| crystal | symmetry | theory | theoretical band gap [eV] |
|---|---|---|---|
| Hg2H3F3O2 | P21 | HSE06 hybrid DFT | 3.0 |